We ran PBEsol on the (110) surface of Ba1 F6 Si1 (#225) (6.0 Å thick film) and found that its EA is 2.18 eV.

We ran TASK on the (110) surface of P1 S4 Sb1 (#20) (10.9 Å thick film) (remark: doubtful: the cells may differ in a second way, such as a distortion that only some of them made, so their differences needn't come from the stated change) and found that its EA is 3.56 eV.

When the (010) surface of Bi3 Sb1 Se6 (#11) (6.1 Å thick film) is calculated with HSE06 (remark: doubtful: the cells may differ in a second way, such as a distortion that only some of them made, so their differences needn't come from the stated change), the EA is 3.90 eV.

When the (100) surface of ordered AgTe0.5S0.5 (#36) (8.9 Å thick film) is calculated with r2SCAN+rVV10, the EA is 4.01 eV.